Computed values

Calculations on Ta2Co3Al (Cmmm) with DFT (PBEsol) (remark: without LO-TO splitting) yield a highest zone-center phonon of 385 cm-1.

Calculations on Ba2Sc2O5 (P4/mmm) (under 3 GPa pressure) with DFT (r2SCAN) (remark: without LO-TO splitting) yield a highest zone-center phonon of 761 cm-1.

With DFT (PBEsol), we obtain for Ge5S3Se2 (Immm) a formation energy of -0.26 eV/atom.

Calculations on KInS (P21/m) with DFT (r2SCAN) yield a volume of 30.5 Å³/atom.

With DFT (r2SCAN), we obtain for lutetium monosilicide (Cmcm) (lattice fixed to that of HfSi) a lowest optical phonon at the zone centre (negative if imaginary) of 131.2 cm⁻¹.

With DFT-LDA, we obtain for Rb4Na2PAs (P-6m2) (remark: doubtful: the gap is so narrow that the bands may be inverted) an electron effective mass of 0.11 m_e.

Calculations on PdWP2 (P6_3/mmc) (lattice fixed to that of NiWP2) with DFT (r2SCAN) yield a calculated band gap of 0.00 eV.

Calculations on MgCdHg2Se4 (I-42m) with DFT (PBEsol) yield an elastic constant C33 of 59.71 GPa, an elastic constant C44 of 21.26 GPa, a Poisson's ratio (Hill average) of 0.368, a longitudinal speed of sound in a polycrystal of 3.311 km/s, a transverse speed of sound in a polycrystal of 1.512 km/s and an elastic Debye temperature of 167.2 K.